Calculated properties

Within r²SCAN, FeSeSi [Pmn2₁] is found to have a formation energy of -0.08 eV per atom.

Au₃PdSb₂Tl₂ [Pm] was studied in GGA-PBEsol, where its density equals 12.48 g/cm³ and its states at Fermi level equals 0.37 per eV per atom.

NaNbSe₄Ta [P3m1] was studied in optB86b-vdW, where its volume equals 21.8 Å³ per atom.

Within AMSET (r²SCAN's bands fitted to HSE06's, with spin-orbit coupling), Al₂CaSe₄ [R-3m] (temperature: 300, bands: hse06, carriers: holes, doping: 19) is found to have a rate at which polar phonons scatter holes in the pure crystal at 300 K of 78.8 per ps and a Seebeck coefficient with 10¹⁹ holes per cm³ at 300 K by AMSET of 283 μV/K.

CeFN [P4/nmm] was studied in r²SCAN+rVV10, where its volume equals 14.5 Å³ per atom.

Within r²SCAN+rVV10, averaged at 300 K, Br₂Cs₂I₄Pd [Imm2] is found to have a mean hole mass of 1.333 mₑ.

Within r²SCAN, K3Ba2Bi2H [I-4m2] is found to have a net magnetic moment of 0.00 μB per atom.

Within r²SCAN, B₂BaF₂O₃ [P31m] is found to have a volume of 10.9 Å³ per atom.